Calculated properties

Crystal, Symmetry, System, Functional, Result
PbYMn2Te8, "P4mm, tetragonal", "wavelength: 633, thickness: 10", "r2SCAN+rVV10, from the optical spectrum", free-carrier plasma frequency ωp 4.62 eV
LiBiS2, Pnma, -, r²SCAN, bulk modulus B0 34 GPa
Li3Ag2F4, "R-3m, rhombohedral", -, "r2SCAN, quasi-harmonic to first order", "r²SCAN orientation-averaged coefficient of linear thermal expansion at 300 K 31.7 ppm/°C; Grüneisen γ (300 K, r²SCAN) 2.14; αV BT (300 K, r²SCAN) 7.45 MPa/K"
MoBO3, "P6_322, hexagonal", -, r²SCAN, net spin moment 0.00 μB/atom
chalcopyrite BeGeN2(110) surface, -, -, r2SCAN+rVV10, surface energy γ 2.56 J m⁻²
Re2OsC, P63/mmc, -, PBEsol, formation enthalpy 0.13 eV atom⁻¹
CaGdTiNbO7(100) surface, "Imma, orthorhombic", -, r²SCAN, surface energy γ 1.21 J m⁻²
CsRbSiO3, C2/m, -, PBE0, calculated bandgap 6.13 eV
BaCdSiO4, "Ama2, orthorhombic", -, r²SCAN, formation enthalpy -2.63 eV atom⁻¹
Be2GeSiN4, P-4m2, -, HSE06, calculated smallest valence-to-conduction band separation at the same k-point 4.66 eV; calculated energy gap including spin-orbit interaction 4.64 eV; density 4.18 g/cm^3; E_hull (compound itself excluded from the hull) 17 meV per atom
Hf2OS3, "P2_1/m, monoclinic", carriers: electrons, "HSE06 with spin-orbit coupling where it matters, at 300 K", n-type DOS effective mass md* at the HSE06 level 3.35 m_0
BaV4O11, "Cmc2_1, orthorhombic", -, r2SCAN+U, formation enthalpy -2.44 eV atom⁻¹